Calculated properties

r2SCAN on r2SCAN+rVV10 geometries gives a surface Co atom (bonded to 7 Si, and to I and Ti of the adsorbate; 0.4 Å below the adsorbate-free surface's top heavy atom; one of 2 alike) beside reacted TiI4 (split into I3Ti (on Co and Si) and I (on Co and Si)) on clean Si-Co-Si trilayer-terminated CoSi₂(111) (coverage 0.91 per nm²) (remark: other products may be lower) a Bader effective charge of cobalt in the ground state of -0.84 e and a net Bader charge of the core-ionized cobalt atom, core-hole charge included of -0.57 e.

r2SCAN on r2SCAN+rVV10 geometries gives a Co atom (in C12H10Co2O6; bonded to 4 C and Co, and to 2 Mo of the surface) of reacted dicobalt hexacarbonyl tert-butylacetylene (rearranged) on Mo(110) surface with a 1/2 ML (2×1) oxygen overlayer in threefold sites (coverage 0.55 per nm²) (remark: other products may be lower) a Bader effective charge of cobalt in the ground state of 0.46 e, a net Bader charge of the core-ionized cobalt atom, core-hole charge included of 0.32 e and an adsorbate Bader electron gain in the core-hole state (overstates charge transfer) of 0.87.